Simulation summary

orthorhombic Hg₂ZnS₃ (#36), temperature: 300, bands: hse06, carriers: electrons, doping: 18 by AMSET without the carriers' screening of phonons (r2SCAN's bands fitted to HSE06's, without spin-orbit coupling) → thermoelectric power at 300 K for an n-type carrier density of 10¹⁸/cm³ (AMSET) -212 μV/K, peak n-type thermoelectric power factor S²σ at 300 K from AMSET 2.2 μW/(cm K²), AMSET-calculated best-axis power factor (PF) at 300 K, maximized over electron concentration 2.2 μW/(cm K²), AMSET peak σS² along the most favourable axis divided by σS² along the least favourable axis at equal n-type doping and 300 K 1.1, peak dimensionless figure of merit for electron carriers at 300 K with an assumed phonon thermal conductivity κph 0.06